Computed values

PBE+D3(BJ) predicts that a sheet of YCl (yttrium chloride) (space group R-3m, rhombohedral) (3 layers) has a DOS(EF) of 2.074 states/eV per atom.
AM05 predicts that PdAg2 (space group Immm) has a DOS(EF) of 0.306 states/eV per atom and a Fermi-surface average of vF of 9.809 10⁵ m/s.
DFT (PBE) gives a (11-20) film of MoN (molybdenum nitride) (about 7 Å thick) a DOS(EF) of 0.764 states/eV per atom.
DFT (PBE) gives the (0001) surface of MnCo2 (space group P-3m1) (11.9 Å film) (remark: doubtful) a DOS(EF) of 1.589 states/eV per atom.
PBE+D3(BJ) gives a sheet of TiPS3 (space group R-3, rhombohedral) (1 layer) (remark: doubtful) a DOS(EF) of 0.586 states/eV per atom, a spin polarisation in the vicinity of the Fermi level of 23.63 % and a largest atomic spin magnetic moment of 0.518 μ_B.
PBE+D3(BJ) predicts that a sheet of HfSeTe (space group P3m1) (3 layers) has a DOS(EF) of 0.242 states/eV per atom.
DFT (PBE) gives a (001)-oriented surface of gamma-TiCu (17.5 Å film) a DOS(EF) of 1.030 states/eV per atom.
WC gives a (010)-oriented surface of ordered Cs0.2K0.8 (space group C2/m, monoclinic) (11.0 Å film) (remark: doubtful) a DOS(EF) of 0.850 states/eV per atom.
r2SCAN+D3(BJ)-ATM gives a (110)-oriented surface of WGeSi (space group I4mm, tetragonal) (11.6 Å film) a DOS(EF) of 0.604 states/eV per atom.
r2SCAN meta-GGA gives a (111)-oriented surface of Ti3Ag intermetallic (space group Pm-3m, cubic) (4.7 Å film) (remark: doubtful) a DOS(EF) of 1.901 states/eV per atom.
DFT (PBEsol) gives Co3Se4 (space group C2/m) a DOS(EF) of 0.765 states/eV per atom, a spin polarisation in the vicinity of the Fermi level of -16.56 % and a largest atomic spin magnetic moment of 0.186 μ_B.
DFT (PBE) gives the (010) surface of ZrTa (space group Cmmm) (7.2 Å film) (remark: doubtful) a DOS(EF) of 1.690 states/eV per atom.